| compound | case | functional | remark | result |
|---|---|---|---|---|
| amorphous indium-gallium oxide (3:1 In:Ga) | In atom (bonded to 6 O; 3.07 Å from the defect) at interstitial H (charge +1; as a hydroxyl; nearest metals In at 2.5 Å, In at 2.7 Å, In at 2.9 Å, In at 3.0 Å and In at 3.1 Å) | HSE06 on r2SCAN geometries | such values missed their lab check, which had only other elements; a learned potential made the glass | C_Q(¹¹⁵In) 140 MHz |
| amorphous In-Ga-Zn oxide (In:Ga:Zn = 2:1:2) | In atom (neighbours O at 2.09, 2.10, 2.14, 2.16 and 2.18 Å; nearest metal Zn at 2.96 Å; 2.33 Å from the defect) at an O vacancy (charge +2; the missing O was bonded to 3 In; nearest metals In at 2.3 Å, In at 2.4 Å, In at 2.5 Å, Zn at 3.2 Å and In at 3.4 Å) | LAK on r2SCAN geometries | such values missed their lab check, which had only other elements; a learned potential made the glass; includes a lasting rearrangement of the glass; the sign means little, as η is near 1 | C_Q(¹¹⁵In) 260 MHz; EFG asymmetry parameter η 0.91 |
| amorphous indium-gallium oxide (1:2 In:Ga) | In atom (bonded to 6 O; 2.61 Å from the defect) at interstitial H (charge +1; as a hydroxyl; nearest metals Ga at 2.3 Å, In at 2.6 Å, In at 2.6 Å, Ga at 2.7 Å and Ga at 2.7 Å) | r2SCAN | such values missed their lab check, which had only other elements; a learned potential made the glass; the sign means little, as η is near 1 | C_Q(¹¹⁵In) 207 MHz; EFG asymmetry parameter η 1 |
| amorphous indium-gallium oxide (2:1 In:Ga) | In atom (with a share of the trapped electrons; neighbours O at 2.09, 2.14, 2.22 and 2.40 Å; nearest metal In at 2.76 Å; 2.55 Å from the defect) at interstitial H (charge -1; as a hydroxyl; nearest metals Ga at 2.5 Å, In at 2.5 Å, In at 2.9 Å, In at 2.9 Å and Ga at 2.9 Å) | HSE06 on r2SCAN geometries | such values missed their lab check, which had only other elements; a learned potential made the glass; metals trap two of the electrons, and in HSE06 such forms are almost never as stable as charge +1; includes a lasting rearrangement of the glass | C_Q(¹¹⁵In) 362 MHz; EFG asymmetry parameter η 0.63 |
| amorphous InGaZnO_x (In/Ga/Zn molar ratio 3/2/1) | In atom (bonded to 5 O and 1 H; to 6 O without the defect; 1.91 Å from the defect) at an O vacancy with one H 6.8 Å away (charge +1; as H on metal; the missing O was bonded to 2 In, 1 Ga and 1 Zn; the metals nearest to the vacant site are Zn at 1.9 Å, In at 1.9 Å, Ga at 2.3 Å, In at 2.5 Å and In at 3.4 Å) | HSE06 on r2SCAN geometries | such values missed their lab check, which had only other elements; a learned potential made the glass; includes a lasting rearrangement of the glass | C_Q(¹¹⁵In) -125 MHz |
| amorphous In-Zn oxide (In:Zn = 1:1) | In atom (bonded to 5 O at 2.06 to 2.24 Å), defect-free, quenched sample 7 | LAK on r2SCAN geometries | such values missed their lab check, which had only other elements; a learned potential made the glass | C_Q(¹¹⁵In) 231 MHz |
| amorphous indium-gallium oxide (1:1 In:Ga) | In atom (bonded to 5 O at 2.08 to 2.20 Å), defect-free, quenched sample 6 | r2SCAN with semicore states | such values missed their lab check, which had only other elements; a learned potential made the glass | C_Q(¹¹⁵In) -134 MHz |
| amorphous In-Ga-Zn oxide (In:Ga:Zn = 10:1:1) | In atom (bonded to 5 O at 2.09 to 2.30 Å), defect-free, quenched sample 6 | LAK on r2SCAN geometries | such values missed their lab check, which had only other elements; a learned potential made the glass | C_Q(¹¹⁵In) -247 MHz |